Simulation summary

1. RhScS in F-43m: LDA longitudinal sound velocity v_l (polycrystalline) 5.651 km s⁻¹, v_t (polycrystal) 2.473 km s⁻¹, elastic Debye temperature θ_D 327.6 K
2. ordered InSb0.25P0.75 in P-43m: PBEsol longitudinal sound velocity v_l (polycrystalline) 4.307 km s⁻¹, v_t (polycrystal) 2.304 km s⁻¹, elastic Debye temperature θ_D 253.7 K
3. Sn3Ga3AuCu2Zr3 in P-1: PBEsol longitudinal sound velocity v_l (polycrystalline) 4.529 km s⁻¹, v_t (polycrystal) 2.387 km s⁻¹, elastic Debye temperature θ_D 303.7 K
4. SnGa3Ca4Ba4 in P1: PBEsol longitudinal sound velocity v_l (polycrystalline) 3.043 km s⁻¹, v_t (polycrystal) 1.745 km s⁻¹, elastic Debye temperature θ_D 177.1 K
5. Mg6TiO8 in Fm-3m: rigid-ion Morse (force field) longitudinal sound velocity v_l (polycrystalline) 8.523 km s⁻¹, v_t (polycrystal) 4.887 km s⁻¹, elastic Debye temperature θ_D 741.9 K
6. Ca3SbBr2Cl in P4/mmm: PBEsol longitudinal sound velocity v_l (polycrystalline) 4.286 km s⁻¹, v_t (polycrystal) 2.512 km s⁻¹, elastic Debye temperature θ_D 265.1 K
7. YZrIn4 in F-43m: PET-MAD-S 1.6 (machine-learned potential) longitudinal sound velocity v_l (polycrystalline) 3.938 km s⁻¹, v_t (polycrystal) 2.143 km s⁻¹, elastic Debye temperature θ_D 248.5 K
8. AuPtNb6 in Pm-3: r2SCAN longitudinal sound velocity v_l (polycrystalline) 5.308 km s⁻¹, v_t (polycrystal) 2.710 km s⁻¹, elastic Debye temperature θ_D 348.2 K
9. CoAg5 in Cmmm: PBEsol (remark: not the ground state) longitudinal sound velocity v_l (polycrystalline) 4.118 km s⁻¹, v_t (polycrystal) 1.926 km s⁻¹, elastic Debye temperature θ_D 257.6 K
10. Hg2Ag2P2Se7S in P1: PBEsol longitudinal sound velocity v_l (polycrystalline) 3.001 km s⁻¹, v_t (polycrystal) 1.617 km s⁻¹, elastic Debye temperature θ_D 186.9 K
11. Hf3Zr2TiAu3Cu3 in Cmm2: PBEsol (remark: doubtful: it relaxed to a cell whose proportions differ from the given one's by over 8%) longitudinal sound velocity v_l (polycrystalline) 4.298 km s⁻¹, v_t (polycrystal) 2.247 km s⁻¹, elastic Debye temperature θ_D 288.8 K
12. TiNb2HfN2 in Pm: PBEsol longitudinal sound velocity v_l (polycrystalline) 6.551 km s⁻¹, v_t (polycrystal) 3.641 km s⁻¹, elastic Debye temperature θ_D 509.6 K
13. RhTiAs in F-43m: MACE-MPA-0 (machine-learned potential) longitudinal sound velocity v_l (polycrystalline) 5.381 km s⁻¹, v_t (polycrystal) 2.437 km s⁻¹, elastic Debye temperature θ_D 316.4 K
14. WMn2Si in Fm-3m: PET-OMAD-S (machine-learned potential) longitudinal sound velocity v_l (polycrystalline) 6.159 km s⁻¹, v_t (polycrystal) 3.218 km s⁻¹, elastic Debye temperature θ_D 470.7 K
15. PtNiLa2Si2 in Pc: PBEsol longitudinal sound velocity v_l (polycrystalline) 4.466 km s⁻¹, v_t (polycrystal) 2.134 km s⁻¹, elastic Debye temperature θ_D 260.4 K
16. ZnRhSc2 in Fm-3m: PET-OMAD-S (machine-learned potential) longitudinal sound velocity v_l (polycrystalline) 5.125 km s⁻¹, v_t (polycrystal) 2.549 km s⁻¹, elastic Debye temperature θ_D 331.7 K
17. SnMnCu2TeSe3 in Cm: PBEsol longitudinal sound velocity v_l (polycrystalline) 3.841 km s⁻¹, v_t (polycrystal) 1.806 km s⁻¹, elastic Debye temperature θ_D 209.6 K
18. In3Ga2AlP6 in Pmm2: PBEsol longitudinal sound velocity v_l (polycrystalline) 5.489 km s⁻¹, v_t (polycrystal) 3.048 km s⁻¹, elastic Debye temperature θ_D 357.0 K
19. Ga2InP2As in Cm: PBEsol longitudinal sound velocity v_l (polycrystalline) 5.181 km s⁻¹, v_t (polycrystal) 2.950 km s⁻¹, elastic Debye temperature θ_D 345.3 K
20. Rb2I2BrCl3 in R3m: SG4 longitudinal sound velocity v_l (polycrystalline) 1.879 km s⁻¹, v_t (polycrystal) 0.977 km s⁻¹, elastic Debye temperature θ_D 99.64 K
21. Rh3ScC in Pm-3m: PBEsol longitudinal sound velocity v_l (polycrystalline) 6.390 km s⁻¹, v_t (polycrystal) 3.313 km s⁻¹, elastic Debye temperature θ_D 466.5 K
22. Pd5Ni in Cmmm: PBEsol longitudinal sound velocity v_l (polycrystalline) 4.987 km s⁻¹, v_t (polycrystal) 2.366 km s⁻¹, elastic Debye temperature θ_D 329.1 K
23. Au2Ag8InSn in Cm: PBEsol longitudinal sound velocity v_l (polycrystalline) 3.600 km s⁻¹, v_t (polycrystal) 1.584 km s⁻¹, elastic Debye temperature θ_D 204.6 K
24. Al4NbLu in F-43m: PBEsol longitudinal sound velocity v_l (polycrystalline) 6.212 km s⁻¹, v_t (polycrystal) 3.834 km s⁻¹, elastic Debye temperature θ_D 489.1 K